## GaAl2BN4 (space group I-4), (100) surface, 4.2 Å film
r²SCAN+D3(BJ)-ATM results
γ_surf: 2.28 J/m2

## TlF (space group Pmmn)
HSE06 hybrid DFT results
calculated Eg (direct): 4.561 eV

## Ca4AuAg2 (space group R-3m)
DFT (PBEsol) results
electronic density of states near the Fermi level (within about 0.4 eV): 0.677 states/eV per atom

## HgAsP (space group R3m), (11-20) surface, 20.3 Å film
DFT-LDA results
remark: doubtful: the cells may differ in a second way, such as a distortion that only some of them made, so their differences needn't come from the stated change
work function Φ: 5.12 eV

## AgPt₉Ta₂ (space group P4/mmm), neutral platinum vacancy (site 2 of 4), pure-element reservoirs, 24-atom supercell
PET-MAD-S 1.6 (machine-learned potential) results
defect formation enthalpy ΔHf: 2.05 eV

## ordered Mg₀.₅Zn₀.₅Na₂SiSe₄ (space group Amm2)
DFT-LDA results
electron band mass: 0.19 mₑ

## (001)-oriented C₅Ta₃W₂ surface (space group Immm), 15.5 Å thick film
r²SCAN+SOC results
remark: doubtful: it includes the strain energy of another functional's geometry
γ_surf: 2.51 J/m2

## CsKTeSe (space group P3m1)
HSE06 hybrid DFT results
electron band mass: 0.36 mₑ